Calculations on the gas-phase reaction HfFCl3 → HfFCl2 + Cl with CCSD(T)//PBE0-D3(BJ) (remark: not checked against measurements) yield a reaction enthalpy for bond cleavage at 298 K of 503.8 kJ mol⁻¹.
Calculations on the gas-phase reaction SiH3(NsBu2) → SiH3 + NsBu2 with PBE0-D3(BJ) (remark: not checked against measurements) yield a reaction enthalpy for bond cleavage at 298 K of 343.2 kJ mol⁻¹ and a molar reaction entropy Δ_rS_m at 298 K and 1 bar of 171 J/(mol K).
Calculations on the gas-phase reaction InMe2(tBu) → InMe2 + tBu with ωB97M-V//PBE0-D3(BJ) (remark: not checked against measurements) yield a reaction enthalpy for bond cleavage at 298 K of 216.1 kJ mol⁻¹, a ΔG_rxn at 298 K and 1 bar of 164 kJ mol⁻¹, a ΔG_rxn at 500 K and 1 bar of 127 kJ mol⁻¹ and a ΔG_rxn at 700 K and 1 bar of 91 kJ mol⁻¹.
With PBE0-D3(BJ), we obtain for the gas-phase reaction InMe2(OAc) → InMe2 + OAc (remark: not checked against measurements) a reaction enthalpy for bond cleavage at 298 K of 423.1 kJ mol⁻¹ and a molar reaction entropy Δ_rS_m at 298 K and 1 bar of 178 J/(mol K).
With CCSD(T)//PBE0-D3(BJ), we obtain for the gas-phase reaction SiH3(OCH2CF3) → SiH3 + OCH2CF3 (remark: not checked against measurements) a reaction enthalpy for bond cleavage at 298 K of 468.1 kJ mol⁻¹.
With CCSD(T)//PBE0-D3(BJ), we obtain for the gas-phase reaction ScCl3 → ScCl2 + Cl (remark: not checked against measurements) a reaction enthalpy for bond cleavage at 298 K of 499.2 kJ mol⁻¹.
With r²SCAN-D4//PBE0-D3(BJ), we obtain for the gas-phase reaction InHI2 → InI2 + H (remark: not checked against measurements) a reaction enthalpy for bond cleavage at 298 K of 253.3 kJ mol⁻¹.
Calculations on the gas-phase reaction Ba(thd)2 → Ba(thd) + thd (thd: 2,2,6,6-tetramethyl-3,5-heptanedionato) with ωB97M(2)//PBE0-D3(BJ) (remark: not checked against measurements) yield a reaction enthalpy for bond cleavage at 298 K of 476.4 kJ mol⁻¹.
Calculations on the gas-phase reaction SiCl2(NCMe) → SiCl2 + MeCN (NCMe: acetonitrile) with PBE0-D3(BJ) (remark: not checked against measurements) yield a reaction enthalpy for bond cleavage at 298 K of 49.9 kJ mol⁻¹ and a molar reaction entropy Δ_rS_m at 298 K and 1 bar of 135 J/(mol K).
Calculations on the gas-phase reaction Mo(Me-amd)3 → Mo(Me-amd)2 + Me-amd (Me-amd: N,N'-dimethylacetamidinato) with r²SCAN-D4//PBE0-D3(BJ) (remark: not checked against measurements) yield a reaction enthalpy for bond cleavage at 298 K of 331.3 kJ mol⁻¹.
With PBE0-D3(BJ), we obtain for the gas-phase reaction YCl3(NHMe2) → YCl3 + HNMe2 (remark: not checked against measurements) a reaction enthalpy for bond cleavage at 298 K of 160.2 kJ mol⁻¹ and a molar reaction entropy Δ_rS_m at 298 K and 1 bar of 156 J/(mol K).
With ωB97M-V//PBE0-D3(BJ), we obtain for the gas-phase reaction BaCp2 → BaCp + Cp (remark: not checked against measurements) a reaction enthalpy for bond cleavage at 298 K of 384.6 kJ mol⁻¹, a ΔG_rxn at 298 K and 1 bar of 337 kJ mol⁻¹, a ΔG_rxn at 500 K and 1 bar of 302 kJ mol⁻¹ and a ΔG_rxn at 700 K and 1 bar of 268 kJ mol⁻¹.
With CCSD(T)//PBE0-D3(BJ), we obtain for the gas-phase reaction SbH2Br → SbH2 + Br a reaction enthalpy for bond cleavage at 298 K of 259.2 kJ mol⁻¹.
With PBE0-D3(BJ), we obtain for the gas-phase reaction TaF4(NMe2) → TaF4 + NMe2 (remark: not checked against measurements) a reaction enthalpy for bond cleavage at 298 K of 343.3 kJ mol⁻¹ and a molar reaction entropy Δ_rS_m at 298 K and 1 bar of 185 J/(mol K).
Calculations on the gas-phase reaction SiH3Br → SiH2Br + H with ωB97M-V//PBE0-D3(BJ) yield a reaction enthalpy for bond cleavage at 298 K of 382.6 kJ mol⁻¹, a ΔG_rxn at 298 K and 1 bar of 345 kJ mol⁻¹, a ΔG_rxn at 500 K and 1 bar of 319 kJ mol⁻¹ and a ΔG_rxn at 700 K and 1 bar of 292 kJ mol⁻¹.
With r²SCAN-D4//PBE0-D3(BJ), we obtain for the gas-phase reaction SnCpCl3 → SnCl3 + Cp (remark: not checked against measurements) a reaction enthalpy for bond cleavage at 298 K of 195.8 kJ mol⁻¹.
Calculations on the gas-phase reaction AlH2(OiPr) → AlH2 + OiPr with ωB97M(2)//PBE0-D3(BJ) (remark: not checked against measurements) yield a reaction enthalpy for bond cleavage at 298 K of 493.4 kJ mol⁻¹.
Calculations on the gas-phase reaction GaF2Cl → GaF2 + Cl with CCSD(T)//PBE0-D3(BJ) (remark: not checked against measurements) yield a reaction enthalpy for bond cleavage at 298 K of 403.7 kJ mol⁻¹.
Calculations on the gas-phase reaction YCl3(NH2Me) → YCl3 + MeNH2 with r²SCAN-D4//PBE0-D3(BJ) (remark: not checked against measurements) yield a reaction enthalpy for bond cleavage at 298 K of 153.6 kJ mol⁻¹.
With ωB97M(2)//PBE0-D3(BJ), we obtain for the gas-phase reaction GeMe3(acac) → GeMe3 + acac (acac: acetylacetonato) (remark: not checked against measurements) a reaction enthalpy for bond cleavage at 298 K of 333.2 kJ mol⁻¹.
With ωB97M(2)//PBE0-D3(BJ), we obtain for the gas-phase reaction AlMe(OH)2 → AlMe(OH) + OH (remark: not checked against measurements) a reaction enthalpy for bond cleavage at 298 K of 542.0 kJ mol⁻¹.
With PBE0-D3(BJ), we obtain for the gas-phase reaction Cu(acac)(PH3) → Cu(acac) + PH3 (acac: acetylacetonato) (remark: this method missed its lab check) a reaction enthalpy for bond cleavage at 298 K of 138.7 kJ mol⁻¹ and a molar reaction entropy Δ_rS_m at 298 K and 1 bar of 124 J/(mol K).
With ωB97M-V//PBE0-D3(BJ), we obtain for the gas-phase reaction Hf(NMe2)3 → Hf(NMe2)2 + NMe2 (remark: not checked against measurements) a reaction enthalpy for bond cleavage at 298 K of 347.0 kJ mol⁻¹, a ΔG_rxn at 298 K and 1 bar of 295 kJ mol⁻¹, a ΔG_rxn at 500 K and 1 bar of 258 kJ mol⁻¹ and a ΔG_rxn at 700 K and 1 bar of 222 kJ mol⁻¹.
With PBE0-D3(BJ), we obtain for the gas-phase reaction Pt(PMe3)3 → Pt(PMe3)2 + PMe3 (remark: not checked against measurements) a reaction enthalpy for bond cleavage at 298 K of 107.6 kJ mol⁻¹ and a molar reaction entropy Δ_rS_m at 298 K and 1 bar of 154 J/(mol K).